Relaxed structures from a DFT study of these cases:
- an O vacancy with added 2 F near the interface of amorphous Al2O3 on β-Ga2O3(-201)
- an O vacancy near the interface of amorphous Al2O3 on β-Ga2O3(-201)

They can include metastable forms and reference structures, such as a clean host or a free molecule. Learned potentials proposed many of the starting structures, and made any amorphous part.

A periodic cell (Al48F2Ga60O161), relaxed in r2SCAN:
271
Lattice="10.5862 0 0 0.3246 10.5813 0 0 0 25.3893" pbc="T T T"
Al 0.453 9.956 0.014
Ga 3.77 6.645 0.245
Ga 5.965 8.684 0.175
Ga 7.753 0.165 0.424
Ga 9.953 2.323 0.37
Ga 1.743 4.29 0.416
O 3.395 4.873 0.93
O 5.437 7.079 1.029
O 7.618 9.072 1.034
O 9.544 0.542 1.108
O 1.05 2.717 1.078
O 0.428 5.537 1.054
O 4.774 9.98 1.092
O 6.147 4.176 1.225
O 8.413 6.157 1.168
O 6.636 1.35 1.346
O 3.899 1.955 1.257
O 2.627 7.698 1.27
O 10.493 8.54 1.302
O 1.83 10.457 1.305
O 8.868 3.397 1.434
Ga 3.223 9.286 2.148
Ga 2.091 1.618 2.236
Ga 6.431 5.956 2.203
Ga 1.054 7.211 2.23
Ga 8.705 8.047 2.195
Ga 7.269 2.877 2.322
Ga 4.289 3.794 2.252
Ga 5.078 0.795 2.421
Ga 9.365 4.976 2.492
Ga 10.84 10.144 2.608
O 2.742 3.203 3.246
O 3.308 0.4 3.292
O 5.499 2.574 3.324
O 7.64 4.667 3.338
O 4.917 5.339 3.266
O 9.906 6.751 3.256
O 7.167 7.402 3.252
O 2.06 6.055 3.44
O 1.488 8.858 3.398
O 9.257 9.501 3.43
O 0.601 1.117 3.454
O 4.273 8.229 3.46
O 8.295 1.816 3.589
O 10.51 3.965 3.579
O 6.436 10.271 3.552
Ga 3.745 6.553 4.01
Ga 7.785 0.147 4.143
Ga 9.979 2.296 4.136
Ga 1.635 4.39 4.095
Ga 5.977 8.563 4.057
Ga 9.755 6.907 5.134
Ga 3.197 0.541 5.156
Ga 5.386 2.674 5.189
Ga 7.554 4.786 5.196
Ga 1.383 8.977 5.242
O 4.896 0.986 5.718
O 9.26 5.229 5.719
O 0.853 7.301 5.744
O 7.075 3.107 5.761
O 3.065 9.456 5.764
O 3.652 6.636 5.902
O 8.608 8.079 5.949
O 5.855 8.729 5.93
O 7.689 0.282 5.992
O 2.062 1.735 5.962
O 9.871 2.411 5.99
O 4.227 3.86 5.95
O 1.489 4.513 5.953
O 6.409 5.982 5.952
O 10.794 10.189 5.973
Ga 0.505 1.155 6.978
Ga 8.109 2.045 7.01
Ga 2.683 3.269 6.977
Ga 10.288 4.163 6.985
Ga 4.856 5.399 6.953
Ga 1.898 6.258 6.976
Ga 7.056 7.506 6.967
Ga 4.095 8.375 6.967
Ga 9.234 9.612 6.98
Ga 6.256 10.504 6.977
O 9.321 0.795 8
O 6.552 1.46 8.007
O 0.92 2.917 7.992
O 8.737 3.588 8.013
O 3.107 5.038 7.995
O 0.346 5.679 8.007
O 5.28 7.138 7.987
O 2.526 7.801 7.977
O 7.465 9.249 7.992
O 4.718 9.914 7.99
O 1.54 0.087 8.216
O 3.725 2.209 8.21
O 5.895 4.337 8.217
O 8.087 6.44 8.216
O 10.269 8.545 8.215
Ga 3.237 0.526 8.764
Ga 5.408 2.66 8.789
Ga 7.582 4.775 8.802
Ga 9.778 6.871 8.792
Ga 1.377 8.986 8.773
Ga 9.203 0.919 9.857
Ga 0.795 3.051 9.851
Ga 2.989 5.157 9.862
Ga 5.181 7.259 9.851
Ga 7.356 9.373 9.853
O 0.313 1.365 10.408
O 2.496 3.474 10.407
O 4.68 5.592 10.441
O 6.872 7.693 10.424
O 9.047 9.817 10.415
O 5.867 -0.001 10.604
O 3.125 0.646 10.624
O 8.043 2.121 10.623
O 10.221 4.247 10.622
O 4.012 8.448 10.612
O 1.26 9.101 10.632
O 5.3 2.779 10.653
O 7.479 4.901 10.669
O 1.833 6.346 10.656
O 9.674 7 10.656
Ga 1.36 0.286 11.626
Ga 6.489 1.533 11.638
Ga 8.675 3.662 11.649
Ga 4.649 9.99 11.618
Ga 3.539 2.414 11.661
Ga 5.708 4.532 11.707
Ga 0.267 5.77 11.675
Ga 7.899 6.636 11.706
Ga 2.462 7.879 11.652
Ga 10.092 8.742 11.661
O 1.994 1.811 12.64
O 10.715 10.289 12.629
O 4.739 1.17 12.706
O 6.939 3.298 12.729
O 4.137 3.958 12.665
O 6.335 6.069 12.703
O 8.539 8.177 12.663
O 2.882 9.613 12.66
O 7.526 0.452 12.828
O 9.721 2.586 12.826
O 1.304 4.685 12.846
O 9.128 5.42 12.762
O 0.694 7.538 12.775
O 5.689 8.915 12.825
O 3.469 6.852 12.939
Ga 9.225 0.905 13.339
Ga 0.829 3.006 13.386
Ga 2.974 5.157 13.446
Ga 7.374 9.355 13.404
Ga 5.168 7.273 13.456
Al 2.799 9.726 14.428
Al 4.676 1.199 14.509
Al 6.9 3.374 14.528
Al 9.15 5.492 14.584
Al 0.572 7.636 14.587
O 4.455 10.141 14.933
O 6.304 1.751 14.987
O 1.303 0.239 15.141
O 8.56 3.872 15.057
O 0.2 5.969 15.106
O 2.174 8.226 15.149
O 9.099 0.973 15.177
O 0.749 2.915 15.215
O 5.678 4.524 15.199
O 7.278 9.482 15.246
O 3.534 2.299 15.342
O 2.893 5.048 15.255
O 8.025 6.673 15.306
O 5.345 7.364 15.301
O 10 8.749 15.388
Al 6.446 6.063 15.915
Al 1.867 1.711 16.004
Al 7.317 0.671 16.104
Al 4.077 3.887 16.075
Al 5.577 9.039 16.149
Al 9.651 2.729 16.2
Al 10.519 10.348 16.156
Al 1.369 5.143 16.431
Al 8.471 8.282 16.41
O 5.647 0.11 17.039
O 7.988 2.261 17.03
Al 2.353 8.29 16.952
O 0.123 1.364 17.119
O 10.488 4.171 17.179
O 8.732 10.192 17.226
O 1.521 6.764 17.344
O 6.756 8.064 17.327
O 3.963 9.016 17.253
O 2.656 4.144 17.406
O 6.951 5.231 17.383
O 1.052 9.438 17.449
O 2.62 1.013 17.534
O 5.111 3.49 17.645
O 9.325 7.183 17.687
Al 4.097 0.104 17.894
Al 6.991 3.38 18.076
Al 1.093 0.41 18.279
Al 8.24 5.915 18.348
Al 3.819 4.079 18.695
Al 0.335 7.407 18.678
Al 7.817 0.485 18.805
Al 10.232 4.082 18.913
O 8.477 4.221 18.977
O 6.64 1.846 19.11
Al 6.633 8.232 19.103
O 10.686 5.737 19.549
O 4.379 0.375 19.646
O 4.18 5.534 19.627
O 2.115 7.88 19.639
O 7.51 6.781 19.702
O 4.938 8.281 19.741
O 7.557 9.592 19.701
O 0.487 2.85 19.848
O 9.163 0.656 19.88
O 3.494 2.88 19.948
O 10.314 8.559 19.927
O 1.19 0.15 19.95
Al 3.606 7.132 20.136
Al 5.217 1.99 20.188
Al 1.97 3.062 20.817
O 5.873 3.653 20.85
Al 4.438 9.664 20.812
Al 10.551 1.269 20.877
Al 1.254 9.081 20.854
Al 9.068 9.569 20.855
Al 5.049 5.234 21.26
Al 0.315 5.824 21.3
Al 7.99 6.48 21.38
O 1.638 4.658 21.639
O 9.237 5.226 21.844
O 4.062 6.768 21.831
O 2.939 9.405 21.791
O 5.421 1.388 21.911
O 8.645 8.008 21.94
O 10.636 10.223 21.908
O 1.579 1.823 21.956
O 6.4 6.208 22.02
O 0.913 7.317 22.014
O 5.553 9.251 22.12
O 9.474 2.198 22.227
O 8.174 10.522 22.289
O 4.184 4.204 22.481
Al 5.589 3.031 22.59
Al 6.195 0.005 22.732
Al 8.859 3.727 22.89
Al 5.47 7.55 22.876
Al 2.673 4.781 23.101
Al 9.323 0.588 23.159
O 7.108 3.793 23.407
Al 3.137 9.428 23.591
Al 1.775 1.746 23.681
Al 1.015 7.363 23.75
Al 8.634 8.262 23.695
O 6.915 7.947 24.031
O 3.104 0.564 24.111
O 2.082 3.447 24.135
O 2.23 6.111 24.218
O 9.89 7.023 24.246
O 4.29 8.162 24.234
O 0.248 1.063 24.349
O 5.129 2.616 24.345
O 1.539 8.966 24.263
O 9.702 4.103 24.428
F 5.224 5.514 24.421
O 9.415 9.727 24.386
O 5.957 0.035 24.5
F 8.319 1.59 24.5
Al 6.038 4.026 24.87
Al 4.556 1.092 25.144
Al 9.601 5.645 25.313

A periodic cell (Al48F2Ga60O161), relaxed in r2SCAN:
271
Lattice="10.5862 0 0 0.3246 10.5813 0 0 0 25.3893" pbc="T T T"
Al 0.443 9.958 0.002
Ga 3.72 6.615 0.249
Ga 5.928 8.626 0.232
Ga 9.957 2.293 0.304
O 7.822 5.553 0.257
Ga 7.716 0.159 0.366
Ga 1.663 4.291 0.377
O 3.28 4.889 0.978
O 0.176 5.471 1.046
O 7.624 9.048 1.024
O 9.531 0.525 1.084
O 1.027 2.71 1.078
O 5.356 7.043 1.087
O 3.908 1.928 1.221
O 4.787 9.848 1.198
O 6.012 4.134 1.321
O 2.554 7.668 1.274
O 10.434 8.548 1.331
O 1.816 10.44 1.306
O 6.634 1.306 1.371
O 8.852 3.316 1.422
Ga 3.21 9.243 2.149
Ga 2.088 1.6 2.214
Ga 4.272 3.751 2.197
Ga 6.317 5.891 2.233
Ga 0.985 7.228 2.246
Ga 7.217 2.854 2.309
Ga 8.671 8.226 2.325
Ga 5.056 0.732 2.386
Ga 9.448 4.827 2.441
Ga 10.841 10.17 2.595
O 2.746 3.162 3.238
O 9.774 6.723 3.157
O 7.134 7.39 3.186
O 3.283 0.382 3.284
O 5.479 2.513 3.335
O 7.678 4.709 3.267
O 4.853 5.295 3.331
O 1.976 6.032 3.439
O 1.434 8.841 3.407
O 0.601 1.108 3.462
O 4.217 8.192 3.496
O 9.259 9.573 3.499
O 8.272 1.839 3.606
O 10.524 3.914 3.614
O 6.422 10.23 3.559
Ga 3.672 6.521 4.019
Ga 1.654 4.341 4.105
Ga 5.929 8.531 4.054
Ga 7.724 0.196 4.173
Ga 9.969 2.254 4.164
Ga 3.168 0.531 5.147
Ga 9.713 6.877 5.099
Ga 5.354 2.656 5.181
Ga 7.533 4.773 5.151
Ga 1.347 8.966 5.252
O 4.867 0.966 5.727
O 7.049 3.106 5.745
O 9.238 5.204 5.692
O 0.807 7.277 5.713
O 3.032 9.446 5.764
O 6.389 5.965 5.927
O 3.607 6.613 5.91
O 8.579 8.065 5.921
O 5.827 8.705 5.926
O 7.658 0.284 6.013
O 2.036 1.722 5.969
O 9.847 2.394 6.007
O 4.2 3.838 5.961
O 1.472 4.494 5.956
O 10.768 10.181 5.987
Ga 4.833 5.381 6.946
Ga 0.482 1.143 6.999
Ga 8.08 2.044 7.022
Ga 2.66 3.253 6.993
Ga 10.264 4.15 6.985
Ga 1.867 6.241 6.971
Ga 7.031 7.489 6.955
Ga 4.064 8.361 6.964
Ga 9.206 9.598 6.98
Ga 6.226 10.495 6.988
O 9.297 0.787 8.011
O 6.524 1.457 8.012
O 0.897 2.907 8.002
O 8.712 3.586 8.012
O 3.082 5.024 8.002
O 0.315 5.67 7.996
O 5.256 7.12 7.979
O 2.487 7.791 7.964
O 7.444 9.234 7.987
O 4.695 9.893 7.995
O 1.521 0.073 8.227
O 3.703 2.192 8.221
O 5.873 4.328 8.216
O 8.065 6.43 8.204
O 10.245 8.53 8.21
Ga 3.22 0.508 8.773
Ga 5.383 2.655 8.798
Ga 7.557 4.77 8.805
Ga 9.754 6.859 8.794
Ga 1.35 8.973 8.78
Ga 5.168 7.247 9.848
Ga 9.191 0.91 9.867
Ga 0.784 3.042 9.863
Ga 2.977 5.146 9.868
Ga 7.345 9.361 9.854
O 0.303 1.354 10.414
O 2.487 3.463 10.415
O 4.67 5.581 10.443
O 6.861 7.68 10.418
O 9.037 9.805 10.416
O 3.117 0.634 10.632
O 8.033 2.115 10.63
O 10.209 4.241 10.625
O 4.001 8.438 10.611
O 1.248 9.09 10.637
O 6.183 10.571 10.606
O 5.29 2.772 10.66
O 7.468 4.894 10.672
O 1.822 6.338 10.659
O 9.662 6.991 10.658
Ga 1.352 0.277 11.634
Ga 6.48 1.525 11.645
Ga 4.642 9.977 11.623
Ga 3.532 2.405 11.67
Ga 8.665 3.656 11.657
Ga 5.699 4.526 11.716
Ga 0.256 5.763 11.681
Ga 7.888 6.63 11.712
Ga 2.455 7.869 11.659
Ga 10.082 8.735 11.67
O 1.987 1.802 12.645
O 10.706 10.282 12.633
O 4.737 1.164 12.714
O 6.934 3.296 12.737
O 4.13 3.951 12.672
O 6.325 6.065 12.707
O 8.526 8.172 12.665
O 2.878 9.604 12.665
O 7.52 0.445 12.834
O 9.715 2.579 12.829
O 1.298 4.676 12.848
O 9.122 5.416 12.769
O 0.688 7.532 12.78
O 5.683 8.905 12.83
O 3.465 6.843 12.944
Ga 9.218 0.9 13.348
Ga 0.824 2.998 13.392
Ga 7.365 9.35 13.415
Ga 2.966 5.148 13.453
Ga 5.161 7.266 13.473
Al 2.807 9.725 14.434
Al 4.682 1.199 14.52
Al 6.902 3.376 14.539
Al 9.154 5.492 14.594
Al 0.58 7.635 14.596
O 4.463 10.14 14.942
O 6.31 1.752 14.996
O 1.311 0.234 15.148
O 8.565 3.869 15.067
O 0.206 5.967 15.111
O 9.101 0.973 15.184
O 0.753 2.902 15.218
O 5.684 4.529 15.21
O 2.186 8.225 15.154
O 2.896 5.04 15.26
O 8.028 6.674 15.313
O 5.346 7.365 15.318
O 7.276 9.483 15.256
O 3.54 2.299 15.353
O 10.004 8.748 15.39
Al 6.453 6.066 15.933
Al 1.875 1.704 16.014
Al 7.322 0.671 16.116
Al 4.086 3.887 16.09
Al 9.661 2.725 16.208
Al 5.579 9.046 16.171
Al 10.521 10.345 16.165
Al 1.386 5.147 16.441
Al 8.478 8.284 16.42
O 7.998 2.254 17.05
Al 2.37 8.297 16.959
O 5.659 0.117 17.062
O 0.134 1.359 17.123
O 10.51 4.167 17.177
O 8.74 10.186 17.227
O 1.538 6.771 17.342
O 6.762 8.062 17.339
O 3.975 9.031 17.275
O 2.681 4.16 17.422
O 6.968 5.23 17.396
O 2.63 1.014 17.549
O 1.056 9.431 17.455
O 5.13 3.492 17.652
O 9.339 7.181 17.689
Al 4.117 0.125 17.937
Al 7.008 3.381 18.099
Al 1.101 0.403 18.285
Al 8.259 5.915 18.357
Al 3.851 4.097 18.708
Al 0.353 7.41 18.672
Al 7.831 0.493 18.814
Al 10.266 4.082 18.912
O 8.511 4.225 18.983
O 6.665 1.861 19.15
Al 6.648 8.234 19.118
O 10.74 5.734 19.535
O 4.209 5.561 19.628
O 2.134 7.884 19.644
O 4.407 0.411 19.693
O 7.532 6.782 19.711
O 7.576 9.593 19.705
O 0.526 2.846 19.838
O 4.957 8.31 19.763
O 9.204 0.635 19.855
O 10.327 8.534 19.938
O 1.221 0.13 19.952
O 3.534 2.91 19.972
Al 3.629 7.153 20.143
Al 5.259 2.043 20.261
Al 2 3.066 20.82
Al 4.438 9.689 20.837
Al 10.588 1.247 20.859
O 5.926 3.712 20.864
Al 1.27 9.064 20.872
Al 9.083 9.555 20.855
Al 5.071 5.266 21.268
Al 0.372 5.843 21.282
Al 8.013 6.474 21.39
O 1.67 4.658 21.651
O 9.306 5.238 21.822
O 4.07 6.795 21.841
O 2.943 9.423 21.82
O 1.61 1.816 21.947
O 10.654 10.197 21.9
O 5.474 1.486 21.993
O 6.413 6.257 22.028
O 0.947 7.33 22.023
O 8.653 8.003 21.963
O 9.52 2.149 22.165
O 5.537 9.305 22.161
O 8.183 10.527 22.271
O 4.227 4.236 22.492
Al 6.213 0.049 22.748
Al 5.709 3.152 22.68
Al 8.966 3.692 22.797
Al 5.465 7.574 22.902
Al 9.343 0.564 23.13
Al 2.711 4.771 23.115
O 7.277 3.9 23.331
Al 3.17 9.468 23.621
Al 1.806 1.74 23.67
Al 8.621 8.237 23.72
Al 1.014 7.371 23.761
O 6.885 8.024 24.049
O 3.186 0.626 24.109
O 2.145 3.423 24.143
O 2.188 6.079 24.247
O 0.279 1.034 24.329
O 9.877 3.95 24.332
O 9.894 6.997 24.251
O 4.274 8.168 24.266
O 1.555 8.973 24.279
O 5.382 2.849 24.436
F 5.258 5.6 24.417
O 9.415 9.714 24.374
O 5.986 0.136 24.521
F 8.352 1.59 24.463
Al 4.676 1.349 25.049
Al 6.479 4.394 24.954
Al 9.47 5.495 25.113

A periodic cell (Al48F2Ga60O161, charge +1, net moment 1 μB), relaxed in HSE06:
271
Lattice="10.5862 0 0 0.3246 10.5813 0 0 0 25.3893" pbc="T T T"
Al 4.898 4.006 0.003
Ga 3.723 6.779 0.146
Ga 5.984 8.681 0.193
Ga 9.899 2.348 0.335
Ga 7.719 0.208 0.395
Ga 1.697 4.296 0.4
O 3.458 4.747 0.854
O 1.014 2.723 1.041
O 0.412 5.539 0.994
O 5.391 7.075 0.998
O 7.615 9.106 1.022
O 9.515 0.57 1.072
O 4.766 10.003 1.06
O 3.894 1.979 1.237
O 8.395 6.173 1.172
O 2.604 7.704 1.277
O 10.472 8.566 1.3
O 1.81 10.472 1.301
O 6.602 1.368 1.364
O 8.824 3.441 1.405
O 5.957 4.17 1.384
Ga 2.049 1.636 2.217
Ga 6.368 5.982 2.224
Ga 1.009 7.245 2.229
Ga 8.678 8.069 2.192
Ga 3.188 9.316 2.151
Ga 7.237 2.903 2.293
Ga 5.053 0.827 2.442
Ga 9.3 5.004 2.493
Ga 4.274 3.842 2.598
Ga 10.804 10.165 2.595
O 7.118 7.436 3.22
O 3.279 0.436 3.281
O 2.651 3.238 3.26
O 7.585 4.689 3.341
O 9.878 6.769 3.252
O 0.557 1.146 3.422
O 5.445 2.557 3.425
O 4.856 5.444 3.357
O 2.03 6.065 3.404
O 4.245 8.277 3.448
O 1.46 8.88 3.394
O 9.222 9.533 3.41
O 8.26 1.843 3.574
O 10.456 3.983 3.558
O 6.409 10.287 3.552
Ga 7.756 0.174 4.144
Ga 9.941 2.313 4.137
Ga 1.548 4.439 4.119
Ga 3.657 6.65 4.059
Ga 5.95 8.588 4.072
Ga 9.737 6.909 5.146
Ga 3.176 0.537 5.162
Ga 7.535 4.786 5.211
Ga 1.357 8.985 5.248
Ga 5.395 2.632 5.303
O 4.874 0.947 5.742
O 9.246 5.226 5.706
O 0.845 7.297 5.723
O 3.048 9.448 5.75
O 7.087 3.103 5.777
O 3.617 6.652 5.928
O 5.836 8.717 5.937
O 7.674 0.281 5.992
O 2.051 1.736 5.966
O 9.863 2.414 5.989
O 4.217 3.853 5.97
O 1.468 4.523 5.961
O 6.393 5.973 5.972
O 8.591 8.077 5.953
O 10.776 10.193 5.977
Ga 0.492 1.16 6.982
Ga 8.106 2.041 7.035
Ga 2.663 3.272 6.991
Ga 10.268 4.168 7.001
Ga 4.837 5.401 6.974
Ga 1.872 6.27 7.005
Ga 7.038 7.501 6.977
Ga 4.069 8.381 6.993
Ga 9.216 9.613 6.981
Ga 6.244 10.487 7.005
O 9.308 0.796 8.006
O 6.527 1.468 7.994
O 0.907 2.923 7.996
O 8.722 3.595 8.014
O 3.087 5.042 8.004
O 0.316 5.693 7.999
O 5.258 7.136 7.997
O 2.493 7.816 7.979
O 7.449 9.246 8
O 4.695 9.911 7.997
O 1.529 0.088 8.213
O 3.716 2.205 8.212
O 5.885 4.328 8.223
O 8.073 6.436 8.218
O 10.254 8.544 8.211
Ga 3.221 0.528 8.774
Ga 5.392 2.658 8.807
Ga 7.566 4.775 8.813
Ga 9.756 6.878 8.803
Ga 1.352 8.998 8.786
Ga 9.205 0.905 9.87
Ga 0.798 3.037 9.863
Ga 2.992 5.141 9.879
Ga 5.183 7.242 9.867
Ga 7.359 9.356 9.869
O 0.317 1.35 10.404
O 2.501 3.456 10.407
O 4.685 5.573 10.441
O 6.876 7.676 10.425
O 9.052 9.801 10.413
O 3.129 0.63 10.63
O 8.046 2.103 10.636
O 10.227 4.23 10.634
O 4.018 8.427 10.628
O 1.262 9.088 10.639
O 6.198 10.562 10.619
O 5.303 2.761 10.664
O 7.483 4.886 10.676
O 1.839 6.328 10.672
O 9.677 6.987 10.663
Ga 1.362 0.272 11.634
Ga 6.491 1.518 11.648
Ga 4.651 9.973 11.624
Ga 3.542 2.399 11.673
Ga 8.677 3.648 11.654
Ga 5.71 4.519 11.72
Ga 0.268 5.756 11.682
Ga 7.902 6.621 11.719
Ga 2.466 7.863 11.661
Ga 10.095 8.729 11.672
O 1.993 1.799 12.636
O 10.713 10.283 12.623
O 4.743 1.159 12.718
O 6.942 3.288 12.737
O 4.135 3.949 12.663
O 6.334 6.059 12.701
O 8.535 8.17 12.657
O 2.887 9.601 12.662
O 7.528 0.439 12.837
O 9.721 2.573 12.829
O 9.133 5.407 12.772
O 0.696 7.527 12.779
O 5.689 8.901 12.836
O 1.306 4.669 12.851
O 3.474 6.835 12.951
Ga 9.226 0.895 13.34
Ga 0.83 2.991 13.382
Ga 2.973 5.141 13.448
Ga 7.373 9.344 13.403
Ga 5.172 7.258 13.465
Al 2.817 9.707 14.426
Al 4.694 1.186 14.52
Al 6.912 3.361 14.533
Al 9.168 5.471 14.594
Al 0.585 7.619 14.588
O 4.468 10.129 14.943
O 6.321 1.74 15
O 1.317 0.202 15.147
O 8.571 3.851 15.075
O 0.218 5.954 15.111
O 2.192 8.209 15.141
O 9.11 0.957 15.177
O 0.759 2.865 15.205
O 5.696 4.511 15.212
O 7.291 9.467 15.244
O 2.899 5.011 15.254
O 8.046 6.655 15.311
O 5.369 7.348 15.307
O 3.552 2.281 15.36
O 10.015 8.731 15.386
Al 6.471 6.05 15.921
Al 1.881 1.675 15.993
Al 7.338 0.644 16.095
Al 4.096 3.873 16.084
Al 9.679 2.696 16.193
Al 5.601 9.022 16.151
Al 10.528 10.326 16.153
Al 1.405 5.139 16.435
Al 8.487 8.268 16.402
Al 2.377 8.28 16.934
O 5.67 0.092 17.046
O 0.141 1.331 17.113
O 8.019 2.215 17.062
O 10.539 4.14 17.162
O 8.754 10.17 17.214
O 1.548 6.763 17.333
O 6.779 8.049 17.326
O 3.983 8.999 17.254
O 2.718 4.181 17.432
O 6.982 5.22 17.389
O 2.632 0.99 17.529
O 1.062 9.401 17.456
O 5.156 3.484 17.651
O 9.341 7.179 17.682
Al 4.114 0.087 17.879
Al 7.03 3.375 18.064
Al 1.11 0.379 18.265
Al 8.268 5.912 18.349
Al 0.355 7.415 18.637
Al 3.891 4.104 18.7
Al 7.856 0.506 18.778
Al 10.28 4.073 18.889
O 8.524 4.216 18.962
O 6.675 1.867 19.147
Al 6.67 8.242 19.095
O 10.728 5.736 19.499
O 4.398 0.372 19.634
O 4.251 5.538 19.666
O 7.531 6.78 19.704
O 2.15 7.859 19.651
O 4.976 8.288 19.75
O 7.593 9.606 19.682
O 9.215 0.642 19.847
O 0.553 2.843 19.821
O 1.233 0.127 19.936
O 10.342 8.53 19.925
O 3.587 2.908 19.968
Al 3.65 7.139 20.135
Al 5.238 1.948 20.194
Al 10.614 1.244 20.842
Al 2.024 3.066 20.795
Al 1.28 9.061 20.837
Al 9.1 9.578 20.828
Al 4.452 9.671 20.805
O 5.919 3.692 20.908
Al 0.355 5.864 21.235
Al 5.08 5.28 21.318
Al 8.019 6.495 21.376
O 1.651 4.671 21.598
O 9.299 5.253 21.781
O 4.091 6.79 21.846
O 2.957 9.402 21.779
O 5.381 1.402 21.927
O 1.671 1.825 21.937
O 8.651 8.029 21.938
O 10.669 10.203 21.884
O 0.939 7.315 22.022
O 6.435 6.242 22.056
O 5.572 9.288 22.115
O 9.616 2.165 22.17
O 8.198 10.557 22.255
O 4.165 4.212 22.475
Al 6.224 0.039 22.715
Al 5.523 3.019 22.674
Al 8.975 3.7 22.724
O 7.192 3.6 22.838
Al 5.498 7.608 22.857
Al 9.362 0.585 23.121
Al 2.648 4.825 23.058
Al 3.111 9.443 23.566
Al 1.784 1.757 23.663
Al 8.631 8.28 23.686
Al 0.978 7.373 23.753
O 6.907 7.988 24.035
O 3.095 0.558 24.113
O 2.092 3.481 24.118
O 2.236 6.137 24.221
O 9.859 7.017 24.24
O 4.279 8.192 24.212
O 0.262 1.067 24.328
O 1.531 8.964 24.267
O 5.068 2.617 24.379
O 9.623 4.094 24.358
F 5.064 5.453 24.439
O 9.422 9.74 24.359
O 5.992 0.076 24.488
F 8.332 1.619 24.451
Al 4.541 1.007 25.175
Al 9.534 5.619 25.287
Al 0.437 9.982 25.386
